Computed values

| Formula | Symmetry | Case | Functional | Remark | Result |
|---|---|---|---|---|---|
| NaHCl2 | Pnnm | +1.5% uniaxial strain along [010] | TASK | doubtful | m_e* 2.00 m_0 |
| GeCl3 | R-3 | at 1 GPa | rev-vdW-DF2 | - | median optical excitation energy 8.063 eV |
| Sc2InGa2N5 | R3m | under 1.5 GPa pressure | MACE-MPA-0 (machine-learned potential) | - | volume per atom 11.0 Å^3/atom |
| TiTa3Co7Cu | P3m1 | - | EAM (force field) | - | volume per atom 13.1 Å^3/atom |
| Ti2P2O9 | P2_1/c | +0.8% [010] uniaxial strain | hybrid DFT (HSE06) | - | computed minimum vertical band gap 4.773 eV |
| hexagonal Pt2Si | - | - | mBEEF | - | density of states within about 0.2 eV of the Fermi energy 0.203 states/eV per atom |
| PbAg2GeO4 | I222 | - | DFT (r2SCAN) | - | hole effective mass (harmonic mean over directions) 0.920 m_0 |
| Mn3Ir4Ga | Pmmm | -1.6% biaxial strain parallel to (001) | DFT (r2SCAN) | - | computed E_g 0.00 eV |
| Zn3SSeTe | Imm2 | - | MACE-MPA-0 (machine-learned potential) | - | heat of formation -0.63 eV atom⁻¹ |
| NiCu2Al4 | Cmmm | - | DFT (r2SCAN) | - | density of states within about 0.2 eV of the Fermi energy 0.183 states/eV per atom; shear modulus (VRH average) 84.23 GPa; modulus of elasticity (Hill average) 208.8 GPa; isotropic Poisson ratio (VRH) 0.239; polycrystalline longitudinal sound velocity 6.940 km/s; transverse elastic wave velocity in the polycrystal 4.064 km/s |
| Cd3Zn2Se3Te2 | Cm | -2.25% strain along [100], no Poisson relaxation | PET-OMat-S (machine-learned potential) | - | E_strain 3.709 meV per atom; uniaxial stress (tension positive) -1.778 GPa |
| CrPt5 | Cmmm | - | DFT (LDA) | - | volume per atom 14.2 Å^3/atom |